First-principles data

Compound  Symmetry  Case  Theory  Remark  Result
Mg<sub>4</sub>RhNi  P4/mmm  -  SevenNet-l3i5 (machine-learned potential)  -  lowest optical phonon at the zone centre (negative if imaginary) 55.76 cm⁻¹
Be2SeTe  I-42d  +0.75% biaxial strain in the (100) plane  GFN1-xTB (tight binding)  -  volume 19.4 Å³/atom
ScIr3C  Pm-3m  -  GGA-PBEsol  -  formation energy -0.24 eV/atom
YCu<sub>3</sub>Ge  P4mm  -  GGA-PBEsol  -  resistivity times mean free path, ρλ (in the basal plane) 11.12 10⁻¹⁶ Ω m²; resistivity times mean free path, ρλ (along c) 10.43 10⁻¹⁶ Ω m²; Poisson's ratio (Hill average) 0.315; longitudinal speed of sound in a polycrystal 4.947 km/s; transverse speed of sound in a polycrystal 2.572 km/s; elastic Debye temperature 340.7 K
VCo<sub>3</sub>Zn<sub>2</sub>  P4/mmm  -  GGA-PBEsol  -  elastic constant C33 269.9 GPa; elastic constant C44 111.4 GPa; Poisson's ratio (Hill average) 0.319; longitudinal speed of sound in a polycrystal 6.014 km/s; transverse speed of sound in a polycrystal 3.103 km/s; elastic Debye temperature 460.8 K
Ti6Ga2BC  Fm-3m  -  HSE  -  volume 14.5 Å³/atom
Ga6AlAsSb6  Imm2  +1% uniaxial strain along [100]  PET-OMAD-S (machine-learned potential)  -  lowest optical phonon at the zone centre (negative if imaginary) 36.83 cm⁻¹
ZrWGe<sub>2</sub>Si<sub>2</sub>  C2/m  -  HSE  doubtful: it includes the strain energy of another functional's geometry  formation energy -0.22 eV/atom
ScPd<sub>2</sub>Au  P4/mmm  -  GGA-PBEsol  without LO-TO splitting  highest zone-center phonon 213 cm-1
K2H2S  C2/c  -  r²SCAN+D3(BJ)  -  calculated smallest direct gap 4.314 eV
KNa<sub>2</sub>VO<sub>4</sub>  I-42m  -  LDA+U  -  volume 14.0 Å³/atom
MgAl<sub>2</sub>GeN<sub>4</sub>  Pm  -  r²SCAN  -  electron effective mass 0.28 m_e
BiCuSeO  P4/nmm  -  r²SCAN  -  lowest optical phonon at the zone centre (negative if imaginary) 39.87 cm⁻¹
AcRhH<sub>6</sub>  R-3m  (0001) in-plane biaxial strain of -3%, no out-of-plane cell relaxation  sX-LDA  -  calculated smallest direct gap 2.684 eV; energy relative to the unstrained cell 11.87 meV/atom; mean in-plane stress, positive in tension -6.612 GPa
PdAuSn<sub>2</sub>  P-3m1  -  r²SCAN  doubtful  mean Fermi velocity 10.17 10⁵ m/s
Al<sub>2</sub>In<sub>2</sub>PAsSb<sub>2</sub>  Cm  ε_[100] = -0.5%, uniaxial  HSE  -  calculated band gap 0.43 eV
Sr<sub>2</sub>TeI<sub>2</sub>  P-3m1  +1% isotropic strain within the (0001) plane  HSE06+D3  -  lowest optical phonon at the zone centre (negative if imaginary) 42.23 cm⁻¹
GaBP<sub>2</sub>  Pmc2<sub>1</sub>  -  GGA-PBEsol  -  bulk modulus 117 GPa
RbC<sub>2</sub>O<sub>2</sub>  C2/m  -  HSE  -  calculated smallest direct gap 4.356 eV
Ga<sub>4</sub>AlNSb<sub>4</sub>  R3m  -  SevenNet-0 (machine-learned potential)  -  lowest optical phonon at the zone centre (negative if imaginary) -174.6 cm⁻¹
CaAg<sub>3</sub>Ga<sub>2</sub>  Cmmm  -  MACE-MPA-0 (machine-learned potential)  without LO-TO splitting  highest zone-center phonon 186 cm-1
ErOF (erbium oxide fluoride)  P4/nmm  -  HSE  -  calculated band gap 4.35 eV
AlPS<sub>4</sub> (aluminium thiophosphate)  I222  -  PBEsol+D3  -  calculated band gap 2.36 eV
RbCa<sub>2</sub>Cl<sub>5</sub>  Immm  -  LDA  -  calculated band gap 4.47 eV